First-principles data

At the PBEsol0 level, Bi4O4TeSe in Cmmm shows a calculated E_gap of 1.29 eV. At the DFT-r2SCAN level, Y3TiCd5Si6 in P31m shows a calculated E_gap of 0.00 eV. At the DFT-HSE06 level, the (110) surface plane of tetragonal Pb4TeSSe2 in P4mm, no. 99 (thickness t = 15.4 Å) shows a calculated E_gap of 0.87 eV. According to DFT-PBE, the (11-20) surface plane of trigonal TiCuAl in P3m1, no. 156 (thickness t = 4.2 Å) has a calculated E_gap of 0.00 eV. At the DFT (LDA) level, the (010) surface of lautite (CuAsS) in Pnma (5.7 Å film) shows a calculated E_gap of 0.87 eV. According to PBE+D2, the (001) surface plane of B20 CoSi (thickness t = 4.4 Å) has a calculated E_gap of 0.00 eV. At the PBE+D3(BJ)+SOC level, chalcopyrite AgAlS2 shows a calculated E_gap of 1.84 eV. Experiment gives it a band gap of 3.13 eV (chalcopyrite). At the DFT-PBE level, the (10-10) surface of BaCl2 in P-62m (20.8 Å film) shows a calculated E_gap of 4.63 eV. According to PBE0@PBE, tetragonal Sr4ZrSn3O12 in P4/m, no. 83 has a calculated E_gap of 4.98 eV. According to HSE06@PBE, monoclinic BiAs3SeTe5 in Cm, no. 8 has a calculated E_gap of 0.23 eV. At the HSE06@PBE level, HfSnGe2O8 in C222 shows a calculated E_gap of 3.50 eV. At the r2SCAN+rVV10 level, orthorhombic PbGeSe2 in Pmn21, no. 31 shows a calculated E_gap of 0.46 eV.